{"compound": "BiCu3Fe4O12", "space_group": "Im-3", "system": "(110) surface", "method": "r²SCAN+U", "remark": "may be polar", "surface energy per unit area [J/m2]": 1.20}
{"compound": "Mn3Zn3C", "space_group": "Pbcm", "method": "DFT-PBEsol", "modulus of rigidity [GPa]": 83, "elastic modulus (E) [GPa]": 209}
{"compound": "LaTi4Pd2", "space_group": "I41/amd", "method": "DFT-r2SCAN", "net magnetic moment μ [μB/atom]": 0.00}
{"compound": "Cu3InO3", "space_group": "No. 2", "method": "r²SCAN+rVV10", "calculated bandgap [eV]": 0.22}
{"compound": "Ag3GaSiO5", "space_group": "P4/n", "method": "DFT-r2SCAN", "net magnetic moment μ [μB/atom]": 0.00}
{"compound": "TaB6", "space_group": "P63/mmc", "method": "DFT-r2SCAN", "net magnetic moment μ [μB/atom]": 0.00}
{"compound": "TiGeRuO6", "space_group": "No. 31", "method": "DFT-r2SCAN", "net magnetic moment μ [μB/atom]": 0.00}
{"compound": "Ga5Al3As8", "space_group": "No. 81", "method": "DFT-r2SCAN", "K0 [GPa]": 74}
{"compound": "ZnWSiN4", "space_group": "No. 63", "method": "DFT-r2SCAN", "average volume per atom [A^3/atom]": 10.4}
{"compound": "double perovskite Ba2MgTeO6", "system": "start: r²SCAN", "method": "GW (G0W0@r²SCAN)", "calculated bandgap [eV]": 4.74}
{"compound": "BaY3Si2", "space_group": "No. 57", "method": "DFT-r2SCAN", "volumetric mass density [g/cm³]": 4.22, "formation energy with respect to competing phases [meV/atom]": 51, "E_coh [eV atom⁻¹]": 4.58, "DOS(EF) [per eV per atom]": 0.50}
{"compound": "K7P3", "space_group": "No. 194", "system": "no spin", "method": "r²SCAN+rVV10", "volumetric mass density [g/cm³]": 1.92, "E_coh [eV atom⁻¹]": 2.11}